DFT results

## the gas-phase dissociative ionization e⁻ + CH2FO → CH2F⁺ + O + 2 e⁻, parent molecule: fluoromethoxy radical
ωB97M-V//ωB97X-D3(BJ) results
remark: not checked against measurements
thermochemical threshold at 0 K: 13.38 eV

## the gas-phase dissociative ionization e⁻ + P(tBu) → P⁺ + tBu + 2 e⁻
CCSD(T)//ωB97X-D3(BJ) results
remark: not checked against measurements
thermochemical threshold at 0 K: 12.86 eV

## BCl<sub>3</sub>⁻ formation through loss of neutral AsH<sub>3</sub> in DEA to gaseous BCl<sub>3</sub>(AsH<sub>3</sub>)
CCSD(T)//ωB97X-D3(BJ) results
remark: not checked against measurements
thermochemical threshold at 0 K: -0.57 eV

## gas-phase dissociative electron attachment e⁻ + SnCl3(acac) → SnCl2(acac) + Cl⁻, acac: acetylacetonato
ωB97M-V//ωB97X-D3(BJ) results
remark: not checked against measurements
thermochemical threshold at 0 K: -0.08 eV

## reaction CHBrI(g) + e⁻ → CBrI(g) + H⁻(g)
PBE0-D3(BJ)//ωB97X-D3(BJ) results
remark: not checked against measurements
thermochemical threshold at 0 K: 3.31 eV

## Ge(OH)<sub>2</sub>⁻ formation through loss of neutral OH in DEA to gaseous Ge(OH)<sub>3</sub>
ωB97M-V//ωB97X-D3(BJ) results
remark: not checked against measurements
thermochemical threshold at 0 K: 1.95 eV

## gas-phase dissociative ionization e⁻ + WCp(CO)2(NO) → W(CO)2(NO) + Cp⁺ + 2 e⁻
B2GP-PLYP-D3(BJ)//ωB97X-D3(BJ) results
remark: not checked against measurements; spin-contaminated
thermochemical threshold at 0 K: 14.39 eV

## reaction OsO<sub>2</sub>Cl<sub>2</sub>(g) + e⁻ → OsO<sub>2</sub>Cl⁺(g) + Cl⁻(g) + e⁻
B2GP-PLYP-D3(BJ)//ωB97X-D3(BJ) results
remark: not checked against measurements
thermochemical threshold at 0 K: 8.71 eV

## the gas-phase dissociative electron attachment e⁻ + RuH2Cl2 → RuHCl2 + H⁻
CCSD(T)//ωB97X-D3(BJ) results
remark: not checked against measurements
thermochemical threshold at 0 K: 1.73 eV

## gas-phase negative ion formation via e⁻ + TiCl<sub>3</sub>(OSiH<sub>3</sub>) → TiCl<sub>2</sub>(OSiH<sub>3</sub>)⁻ + Cl
PBE0-D3(BJ)//ωB97X-D3(BJ) results
remark: not checked against measurements
thermochemical threshold at 0 K: 2.29 eV

## the gas-phase dissociative ionization e⁻ + AgBr → Ag⁺ + Br + 2 e⁻
CCSD(T)//ωB97X-D3(BJ) results
remark: not checked against measurements; includes a large, rough spin-orbit shift
thermochemical threshold at 0 K: 10.31 eV

## dissociative electron ionisation of an isolated IF molecule into I⁺, neutral F and 2 outgoing electrons
ωB97M-V//ωB97X-D3(BJ) results
remark: not checked against measurements
thermochemical threshold at 0 K: 12.98 eV

## the gas-phase ion-pair formation e⁻ + GeF3(OH) → GeF2(OH)⁺ + F⁻ + e⁻
B2GP-PLYP-D3(BJ)//ωB97X-D3(BJ) results
remark: not checked against measurements
thermochemical threshold at 0 K: 11.18 eV

## the gas-phase dissociative ionization e⁻ + ICN → CI⁺ + N + 2 e⁻, parent molecule: cyanogen iodide
r2SCAN-D4//ωB97X-D3(BJ) results
thermochemical threshold at 0 K: 16.74 eV

## the gas-phase dissociative ionization e⁻ + CuF(OH) → Cu(OH)⁺ + F + 2 e⁻
r2SCAN-D4//ωB97X-D3(BJ) results
remark: not checked against measurements
thermochemical threshold at 0 K: 13.48 eV

## dissociative electron attachment to gas-phase MnH yielding H⁻ and Mn
B2GP-PLYP-D3(BJ)//ωB97X-D3(BJ) results
remark: not checked against measurements; a ground state's spin is unsure
thermochemical threshold at 0 K: 0.93 eV